formula  symmetry  system  method  remark  lowest principal value of the elastic dipole (positive if it expands the crystal) (charge +1, Fermi level at the valence band top) [eV]  middle principal value of the elastic dipole (positive if it expands the crystal) (charge +1, Fermi level at the valence band top) [eV]  highest principal value of the elastic dipole (positive if it expands the crystal) (charge +1, Fermi level at the valence band top) [eV]
bixbyite In2O3  Ia-3  Pt on In's site, in its lowest form at each charge  DD-r2SCAN  not checked against measurements  -6.4  -6.4  -6.1